First-principles data

According to optB88-vdW, orthorhombic Ti2Fe in Cmcm has a density of states within about 0.2 eV of the Fermi level of 0.783 states/eV per atom. At the SCAN level, Co2GaAl in Fm-3m shows a density of states within about 0.2 eV of the Fermi level of 0.475 states/eV per atom and a mean Fermi velocity of 2.809 10⁵ m/s. At the DFT (r2SCAN) level, tetragonal In2GaBi3 in I-4m2 (in the unit cell of In2GaSb3) shows a density of states within about 0.2 eV of the Fermi level of 0.042 states/eV per atom. At the DFT (PBEsol) level, TaPt in Pmma (-1% uniaxial strain along [001]) shows a density of states within about 0.2 eV of the Fermi level of 0.796 states/eV per atom, a mean Fermi velocity of 3.981 10⁵ m/s, an energy relative to the unstrained cell of 1.829 meV/atom and a uniaxial stress, positive in tension of -3.665 GPa. According to DFT (PBEsol), tetragonal ZrTiAu in I4mm (remark: doubtful: the average over energy may be far from the value at the Fermi level itself, and can even change the other way) has a density of states within about 0.2 eV of the Fermi level of 0.629 states/eV per atom. At the hybrid DFT (HSE06) level, tetragonal Cd4SnSe5 in I4/mmm shows a density of states within about 0.2 eV of the Fermi level of 0.096 states/eV per atom. At the GFN1-xTB (tight binding) level, monoclinic W2NbS3Se3 in Cm shows a density of states within about 0.2 eV of the Fermi level of 0.613 states/eV per atom. According to DFT-LDA, orthorhombic ScSn in Cmcm has a density of states within about 0.2 eV of the Fermi level of 0.570 states/eV per atom and a mean Fermi velocity of 4.337 10⁵ m/s. At the LDA (VWN) level, trigonal GaSnSe3 in P-31m (under biaxial strain of +1.5% in the (0001) plane) shows a density of states within about 0.2 eV of the Fermi level of 0.116 states/eV per atom. According to mBEEF, hexagonal La2GaAl2Ge in P-6m2 (under biaxial strain of +1% in the (0001) plane) has a density of states within about 0.2 eV of the Fermi level of 0.412 states/eV per atom and a mean in-plane stress, positive in tension of 1.616 GPa. According to HSE03, BP in P-6m2 has a density of states within about 0.2 eV of the Fermi level of 0.260 states/eV per atom and a mean Fermi velocity of 17.20 10⁵ m/s. At the hybrid DFT (HSE06) level, LaSc2Mg3 in P4/mmm shows a density of states within about 0.2 eV of the Fermi level of 0.744 states/eV per atom. According to r²SCAN+SOC, Rh3P2 in P-4m2 has a density of states within about 0.2 eV of the Fermi level of 0.463 states/eV per atom. At the DFT-LDA level, CdSnSe2 in P4/mmm shows a density of states within about 0.2 eV of the Fermi level of 0.199 states/eV per atom and a mean Fermi velocity of 7.317 10⁵ m/s. According to BEEF-vdW, monoclinic Ca2Au3Ga in Cm has a density of states within about 0.2 eV of the Fermi level of 0.553 states/eV per atom. At the DFT (PBEsol) level, hexagonal YHf2Al6 in P6/mmm shows a density of states within about 0.2 eV of the Fermi level of 0.339 states/eV per atom, a shear modulus (Hill average) of 72.90 GPa, a Young's modulus (Hill average) of 177.4 GPa, an elastic constant C11 of 200.0 GPa, an elastic constant C12 of 52.82 GPa and an elastic constant C13 of 68.52 GPa. At the r²SCAN+rVV10+SOC level, Ta2TiSi2C5 in P3m1 (-4.5% biaxial strain in the (11-20) plane) shows a density of states within about 0.2 eV of the Fermi level of 0.213 states/eV per atom. At the rVV10 level, tetragonal VMoN in P4/nmm shows a density of states within about 0.2 eV of the Fermi level of 0.615 states/eV per atom. At the hybrid DFT (HSE06) level, cubic YAuAgIn in F-43m shows a density of states within about 0.2 eV of the Fermi level of 0.296 states/eV per atom and a mean Fermi velocity of 8.790 10⁵ m/s. According to WC, NiAs-type TiAs in P63/mmc (+3% shear strain between [11-20] and [1-100]) has a density of states within about 0.2 eV of the Fermi level of 0.806 states/eV per atom and a mean Fermi velocity of 2.916 10⁵ m/s. At the DFT-LDA level, Y2Ir2In in Immm shows a density of states within about 0.2 eV of the Fermi level of 0.648 states/eV per atom. At the rVV10 level, vulcanite CuTe in Pmmn (under biaxial strain of +4.5% in the (001) plane, other dimensions fixed) (remark: doubtful) shows a density of states within about 0.2 eV of the Fermi level of 0.496 states/eV per atom. At the hybrid DFT (HSE06) level, tetragonal ZrPt2 in I4/mmm shows a density of states within about 0.2 eV of the Fermi level of 0.398 states/eV per atom and a mean Fermi velocity of 4.607 10⁵ m/s. At the vdW-DF-cx level, cubic AgTeF6 in Fm-3m shows a density of states within about 0.2 eV of the Fermi level of 0.164 states/eV per atom, a shear modulus (Hill average) of 11.28 GPa, a Young's modulus (Hill average) of 31.29 GPa, an elastic constant C11 of 96.50 GPa, an elastic constant C12 of 21.21 GPa and an elastic constant C44 of 3.45 GPa. At the r²SCAN+rVV10+SOC level, NbV2C2 in R-3m shows a density of states within about 0.2 eV of the Fermi level of 0.487 states/eV per atom. At the DFT-LDA level, trigonal Ti3S2Se4 in P3m1 (under biaxial strain of -1% in the (0001) plane) shows a density of states within about 0.2 eV of the Fermi level of 0.323 states/eV per atom, an energy relative to the unstrained cell of 2.098 meV/atom and a mean in-plane stress, positive in tension of -1.668 GPa. At the r²SCAN+SOC level, tetragonal BaGa4Si3 in P4/mmm (in the unit cell of BaGa4Al3) shows a density of states within about 0.2 eV of the Fermi level of 0.338 states/eV per atom. At the optB88-vdW level, W2IrRh in P4/mmm shows a density of states within about 0.2 eV of the Fermi level of 0.477 states/eV per atom and a mean Fermi velocity of 7.075 10⁵ m/s. According to r²SCAN-L, ZrGaAl2 in I4/mmm has a density of states within about 0.2 eV of the Fermi level of 0.308 states/eV per atom and a mean Fermi velocity of 6.774 10⁵ m/s. At the WC level, trigonal ReFePt in P3m1 (remark: not the ground state) shows a density of states within about 0.2 eV of the Fermi level of 1.115 states/eV per atom, a mean Fermi velocity of 3.459 10⁵ m/s, a spin polarisation near the Fermi level of -1.98 % and a largest spin moment on one atom of 1.513 μB. At the DFT (PBEsol) level, orthorhombic NbTi3Si2Ge2 in Pmmm shows a density of states within about 0.2 eV of the Fermi level of 0.612 states/eV per atom, a shear modulus (Hill average) of 46.81 GPa, a Young's modulus (Hill average) of 126.5 GPa, a Poisson's ratio (Hill average) of 0.351, a longitudinal speed of sound in a polycrystal of 5.834 km/s and a transverse speed of sound in a polycrystal of 2.797 km/s. According to WC, hexagonal ZrSi2 in P6422 has a density of states within about 0.2 eV of the Fermi level of 0.440 states/eV per atom.